Computed values

Task: estimate the r²SCAN+U result for orthorhombic CaCoGeO4 (Pnma, orthorhombic).
Answer: conduction-band effective mass along c 0.39 m0, electron effective mass along b 0.44 m0 and effective mass of electrons along the crystallographic a axis 0.45 m0

Q: What does r2SCAN give for hexagonal Hf2Be17 (P6_3/mmc, hexagonal)?
A: The unscreened plasma frequency is 4.28 eV, the vF,rms is 7.03 ×10⁵ m/s, the λ × ρ0 is 19.6 ×10⁻¹⁶ Ω m², the lowest Drude plasma frequency is 4.01 eV, the maximum plasma frequency is 4.78 eV and the electrical resistivity times electron mean free path (ρ·λ) for transport along the best axis is 15.5 ×10⁻¹⁶ Ω m².

Task: estimate the r2SCAN result for orthorhombic SrCaCuGeSi2 (Fmmm, orthorhombic).
Answer: principal component of the electric field gradient at the strontium site 0.88 ×10²¹ V/m², (Vxx − Vyy)/Vzz at the Sr site 0.62, magnitude of the Sr quadrupole coupling constant 6.50 MHz, highest-frequency Sr NQR line 1.05 MHz, principal component of the electric field gradient at the calcium site -0.15 ×10²¹ V/m² and (Vxx − Vyy)/Vzz at the Ca site 0.99

Q: What does HSE06 give for NbCrMnGa (F-43m)?
A: The calculated min. direct gap is 0.57 eV.

Q: What does r2SCAN give for Sc4IrZn3 (P4/mmm)?
A: The unscreened plasma frequency is 3.49 eV, the vF,rms is 3.60 ×10⁵ m/s, the λ × ρ0 is 15.4 ×10⁻¹⁶ Ω m², the lowest Drude plasma frequency is 3.44 eV, the maximum plasma frequency is 3.52 eV and the electrical resistivity times electron mean free path (ρ·λ) for transport along the best axis is 14.8 ×10⁻¹⁶ Ω m².

Q: What does r2SCAN give for orthorhombic CaHf2N3 (Immm, orthorhombic)?
A: The Ca-3d N(EF) per eV per Ca atom is 0.46, the Hf-5d N(EF) per eV per Hf atom is 0.59 and the N-2p N(EF) per eV per N atom is 0.052.

Task: estimate the r2SCAN result for orthorhombic Mg3Sn5 (Cmmm, orthorhombic).
Answer: DOS(EF) 0.42 per eV per atom

Q: What does r²SCAN+U+rVV10 shifted to the HSE06 gap give for monoclinic PbMnCl6 (C2/c, monoclinic)?
A: The RI at 589 nm (14° from the c axis) is 2.64, the refractive index at 589 nm in a direction 17° from the a axis is 2.79 and the b-axis refractive index at 589 nm is 3.08.

Q: What does r2SCAN give for orthorhombic Mn2RhPd (Cmmm, orthorhombic)?
A: The cell volume per atom is 14.3 Å³ per atom.

Task: estimate the r2SCAN result for AgZn2AlS4 (I-42m).
Answer: modulus of rigidity 28.2 GPa, Young's modulus 75.3 GPa, Poisson's ratio (μ) 0.33, density ρ 4.01 g/cm^3, hydrostatic bulk modulus 75.4 GPa and universal elastic anisotropy index 0.83

Q: What does r²SCAN+rVV10 give for monoclinic Tl3TbBi2Te6 (C2/m, monoclinic)?
A: The cell volume per atom is 34.7 Å³ per atom.

Q: What does r²SCAN+rVV10 give for Cs2LaCeS4 (P2/m)?
A: The hole effective mass along b is 26 m0.

Task: estimate the r2SCAN result for Y3Pd4 (R-3).
Answer: average QTAIM charge of Y 1.71 e and average QTAIM charge of Pd -1.28 e

Task: estimate the r2SCAN result for tetragonal MgIrPd2B (P4/mmm, tetragonal).
Answer: modulus of rigidity 69.2 GPa, Young's modulus 184 GPa, Poisson's ratio (μ) 0.33, density ρ 10.4 g/cm^3, hydrostatic bulk modulus 178 GPa and universal elastic anisotropy index 2.9

Q: What does r2SCAN give for tetragonal Y2Au3Al4Ge (P-4m2, tetragonal)?
A: The real part of the dielectric function at 633 nm is 1.0 and the imaginary part of the dielectric constant at a wavelength of 633 nm is 17.

Q: What does r²SCAN+U give for monoclinic Fe2PdO5 (C2/c, monoclinic)?
A: The calculated hydrostatic deformation potential of the lowest direct gap (dE/d ln V) is -2.23 eV, the log-log slope of magnetic moment versus volume is 0.12 and the hydrostatic bulk modulus is 197 GPa.

Q: What does r2SCAN give for tetragonal SrNiPdSi2 (I-4m2, tetragonal)?
A: The CIE L* is 70, the colour parameter a* is 5, the colour coordinate b* is 3 and the C* is 6.

Task: estimate the r2SCAN result for monoclinic Ac5Pd2O12 (C2/m, monoclinic).
Answer: Fermi-level density of states g(EF) in the presence of SOC 0.47 per eV per atom

Task: estimate the r2SCAN result for hexagonal HfZnGa (P6_3/mmc, hexagonal).
Answer: compression modulus 129 GPa

Task: estimate the r2SCAN result for orthorhombic Ca2NiAu (Amm2, orthorhombic).
Answer: intensity reflection coefficient at 450 nm 54 %, intensity reflection coefficient at 550 nm 56 %, intensity reflection coefficient at 633 nm 55 % and intensity reflection coefficient at 650 nm 55 %

Q: What does r2SCAN give for InGa6Al (Amm2)?
A: The average volume of indium atoms by Bader partitioning is 22.2 Å3, the average volume of gallium atoms by Bader partitioning is 19.1 Å3 and the average volume of aluminum atoms by Bader partitioning is 15.2 Å3.

Q: What does r²SCAN shifted to the HSE06 gap give for monoclinic LiBaBO3 (P2_1/c, monoclinic)?
A: The static index of refraction (electronic only) is 1.72, the optical permittivity ε_opt is 2.95, the n(589 nm) is 1.74, the long-wavelength Δn is 0.059, the optical anisotropy Δn (589 nm) is 0.062 and the Abbe coefficient is 59.

Q: What does r2SCAN give for tetragonal ZrTiIn2 (P4/mmm, tetragonal) (remark: metallic, and in good metals electrons carry most of the heat)?
A: The Pugh's ratio B/G is 1.63, the vl is 4.86 km s⁻¹, the vt is 2.83 km s⁻¹, the mean sound velocity vm is 3.13 km s⁻¹, the Debye characteristic temperature is 340 K and the theoretical minimum κL is 0.78 W/m·K.

Q: What does r2SCAN give for orthorhombic Zr2Ni3Ga5 (Cmc2_1, orthorhombic)?
A: The cell volume per atom is 14.9 Å³ per atom.